formula	case	theory	remark	result
amorphous HfO2 with 6.7 OH per nm²	reaction O-H* + Ru(acac)3 → O-Ru(acac)2* + Hacac (Ru(acac)3 = tris(acetylacetonato)ruthenium), 2.39 nm² cell, gas at 10 Pa	transition-state theory on HSE06-D3(BJ)//r2SCAN+rVV10	r2SCAN+rVV10 missed its lab check on sticking probabilities; one patch of a glass that a learned potential made	log₁₀ of the net reaction rate per surface site (s⁻¹) at 150 °C, side reactions ignored -5.2; log₁₀ of the net reaction rate per surface site (s⁻¹) at 250 °C, side reactions ignored -2.0; log₁₀ of the net reaction rate per surface site (s⁻¹) at 350 °C, side reactions ignored -2.1; log₁₀ of the net reaction rate per surface site (s⁻¹) at 450 °C, side reactions ignored -2.4
bare CoSi2(111), ending in a Si-Co-Si trilayer	reaction [C6H6N]* + Ru(tmm)(CO)3 → [C6H6N]Ru(tmm)(CO)2* + CO (Ru(tmm)(CO)3 = tricarbonyl(trimethylenemethane)ruthenium) at a full inhibitor layer of aniline (bound by aniline → C6H6N* + H*; 3.6 per nm²), less one molecule per cell,, 1.10 nm² cell	optB88-vdW//r2SCAN+rVV10	not checked against measurements; a lower path may exist; from a constrained structure, not a true saddle	TS energy relative to separated reactants 1.37 eV
bare Ru(10-10)	reaction Hf(NMe2)4 → C8H23HfN4* + H* (by C-H scission; Hf(NMe2)4 = tetrakis(dimethylamido)hafnium) at a full inhibitor layer of aniline (bound by aniline → C6H6N* + ½ H2; 3.3 per nm²), less one molecule per cell,, 0.92 nm² cell	r2SCAN+rVV10	not checked against measurements; r2SCAN+rVV10's magnetism here may be an artefact	TS energy relative to separated reactants -0.76 eV; change in transition-state energy on inhibition, inhibited minus uninhibited, most favourable site on each surface 3.59 eV; reaction energy with the products still adsorbed, referenced to the separated reactants -1.50 eV
non-crystalline RuO₂ skin on Ru(0001) carrying 3.8 OH groups per nm² (native oxide of ruthenium, modelled)	reaction O-H* + RuCp2 → O-Ru(C5H5)* + CpH (RuCp2 = bis(cyclopentadienyl)ruthenium), 1.57 nm² cell, gas at 10 Pa	transition-state theory on rev-vdW-DF2//r2SCAN+rVV10	this method missed its lab check on sticking probabilities; its electronic state is in doubt; one patch of a glass that a learned potential made	log₁₀ of the net reaction rate per surface site (s⁻¹) at 150 °C, side reactions ignored -6.7; log₁₀ of the net reaction rate per surface site (s⁻¹) at 250 °C, side reactions ignored -5.4; log₁₀ of the net reaction rate per surface site (s⁻¹) at 350 °C, side reactions ignored -4.5; log₁₀ of the net reaction rate per surface site (s⁻¹) at 450 °C, side reactions ignored -3.8
wurtzite CoO(0001) with 5.7 bridging OH per nm² (a model of cobalt's native oxide)	reaction C6H11O* + H2O → C6H12O + OH* at a full inhibitor layer of 3-hexyne (bound by hexyne + H* → C6H11*; 2.8 per nm²), 1.40 nm² cell, gas at 10 Pa	transition-state theory on rev-vdW-DF2//r2SCAN+rVV10	r2SCAN+rVV10 missed its lab check on layers' densities and losses; a higher saddle may lie on the way; includes a rearrangement of the surface; the top comes before the co-reactant splits; this method nearly closes the oxide's gap	log₁₀ of the net reaction rate per surface site (s⁻¹) at 150 °C, side reactions ignored -7.3; log₁₀ of the net reaction rate per surface site (s⁻¹) at 250 °C, side reactions ignored -5.8; log₁₀ of the net reaction rate per surface site (s⁻¹) at 350 °C, side reactions ignored -4.7; log₁₀ of the net reaction rate per surface site (s⁻¹) at 450 °C, side reactions ignored -4.0
TiN(111):NH (one NH in each N site of the next layer to grow)	reaction N-H* + Ru(dmbd)(CO)3 → N-Ru(CO)3(dmbd·H)* (Ru(dmbd)(CO)3 = tricarbonyl(2,3-dimethylbutadiene)ruthenium), 0.93 nm² cell	r2SCAN+rVV10	not checked against measurements; the path was followed in a higher electronic state	annealed-surface reaction energy, separated reactants to adsorbed products 0.53 eV
β-Si₃N₄(0001) with 6.0 × 10¹⁴ cm⁻² OH and 6.0 × 10¹⁴ cm⁻² NH	reaction O-[C4H12NSi]* + MoCl5 → O-MoCl4* + [C4H12NSi]Cl at a full inhibitor layer of bis(dimethylamino)dimethylsilane (bound by SiMe2(NMe2)2 + H* → SiC4H12N* + C2H7N; 2.0 per nm²), 1.50 nm² cell	optB88-vdW//r2SCAN+rVV10	not checked against measurements; an unconfirmed saddle; the slab has a lower form	TS energy relative to separated reactants 2.91 eV; activation barrier from the adsorbed state 3.69 eV
clean W(110)	reaction Hf(NO3)4 → HfN4O12* (with its ring open) at a full inhibitor layer of aniline (bound by aniline → C6H6N* + ½ H2; 2.7 per nm²), 1.48 nm² cell, gas at 10 Pa	transition-state theory on rev-vdW-DF2//r2SCAN+rVV10	not checked against measurements; from a constrained structure, not a true saddle; the inhibitors move aside, over an unknown barrier; with estimated vibrations	log10(k_rev/s⁻¹) at 250 °C -8.2; log10 of the reaction probability per surface collision at 250 °C 0.0
α-cristobalite SiO2(101) with 4.9 single silanols per nm²	reaction O-H* + Ru(PhEt)(Et-chd) → O-Ru(Et-chd)(PhEt·H)* (Ru(PhEt)(Et-chd) = (1-ethyl-1,4-cyclohexadiene)(ethylbenzene)ruthenium), 1.63 nm² cell	rev-vdW-DF2//r2SCAN+rVV10	not checked against measurements	annealed-surface reaction energy, separated reactants to adsorbed products -0.17 eV
clean Pt(111)	reaction HfCp(NMe2)3 → Hf(NMe2)3* + C5H5* (HfCp(NMe2)3 = (cyclopentadienyl)tris(dimethylamido)hafnium), 1.07 nm² cell	rev-vdW-DF2//r2SCAN+rVV10	not checked against measurements; its electronic state is in doubt	annealed-surface reaction energy, separated reactants to adsorbed products -3.48 eV
Si(100)-(2×1), with one H on each dimer atom, carrying the product of Mo(C6H6)2 → Mo(C6H6)* + C6H6	H2 adsorbed, 1.18 nm² cell, gas at 10 Pa	transition-state theory on r2SCAN+rVV10	not checked against measurements; a bond of the adsorbed molecule is much longer than in the gas; the precursor's own reaction is doubtful	log10(equilibrium coverage) of the molecularly adsorbed species at 250 °C, as a fraction of sites and with reactions neglected -3.7
Si0.5Ge0.5(100), with OH on each dimer's Si and H on its Ge, on alternate sides of the row	reaction Ge-H* + Ru(tmm)(CO)3 → Ge-Ru(CO)3(tmm·H)* (Ru(tmm)(CO)3 = tricarbonyl(trimethylenemethane)ruthenium) at a full inhibitor layer of (dimethylamino)trimethylsilane (bound by SiMe3(NMe2) + H* → SiC3H9* + C2H7N; 3.3 per nm²), 1.22 nm² cell	optB88-vdW//r2SCAN+rVV10	not checked against measurements; a structure isn't fully relaxed; from a constrained structure, not a true saddle; one random arrangement of the alloy	TS energy relative to separated reactants 4.09 eV; activation barrier from the adsorbed state 4.71 eV; change in transition-state energy on inhibition, inhibited minus uninhibited, most favourable site on each surface 3.21 eV